| Compound | Case | Functional | Remark | Bulk modulus (Voigt–Reuss–Hill average) [GPa] | G_H [GPa] |
|---|---|---|---|---|---|
| polar orthorhombic (Pca21) HfO2 with La on 6.25% of the cation sites, Y on 6.25% of the cation sites and compensating vacancies on 3.12% of the O sites | stress-free, one quasi-random Hf28La2Y2O62 cell | r²SCAN | not checked against measurements | 209 | 89 |